Simulation summary

When an O atom (bonded to 2 In and 1 Ga; 2.31 Å from the defect) at interstitial H (charge -1; as a hydroxyl; nearest metals Ga at 2.3 Å, Ga at 2.8 Å, In at 3.3 Å, In at 3.3 Å and In at 3.6 Å) in InGaZnO4 quenched into the amorphous state at 270 K ps⁻¹ is calculated with r²SCAN (remark: not checked against measurements; a learned potential made the glass; metals trap two of the electrons, and in HSE06 such forms are almost never as stable as charge +1; without the cell's charged background, about 0.2 eV higher per unit of positive charge; with the core hole its sign may differ), the initial-state O 1s binding-energy shift (relative to its element's mean in the defect-free film) is -0.07 eV and the initial-state O 1s binding-energy shift (relative to the same atom without the defect) is -0.01 eV.
We ran r²SCAN on an O atom (bonded to 3 Ga; 2.94 Å from the defect) at an O vacancy holding one H (charge -1; as H on metal; the missing O was bonded to 3 Ga; nearest metals Ga at 1.5 Å, Ga at 1.7 Å, Ga at 2.2 Å, Ga at 2.9 Å and Ga at 3.4 Å) in amorphous Ga2O3 (remark: not checked against measurements; a learned potential made the glass; metals trap two of the electrons, and in HSE06 such forms are almost never as stable as charge +1; includes a lasting rearrangement of the glass; without the cell's charged background, about 0.2 eV higher per unit of positive charge; with the core hole its sign may differ) and found that its initial-state O 1s binding-energy shift (relative to its element's mean in the defect-free film) is -0.37 eV and its initial-state O 1s binding-energy shift (relative to the same atom without the defect) is -0.27 eV.